* Br3FH2I3Sc3 (Cm): r2SCAN+D3(BJ) (remark: doubtful) hole conductivity effective mass (directional harmonic mean) 0.861 m_0
* Al3B4N7 (R3m): DFT (PBEsol) hole conductivity effective mass (directional harmonic mean) 0.955 m_0, polycrystalline shear modulus in the Voigt-Reuss-Hill approximation 161.0 GPa, VRH-averaged elastic modulus E 402.1 GPa, second-order elastic constant C11 485.8 GPa, second-order elastic constant C12 164.9 GPa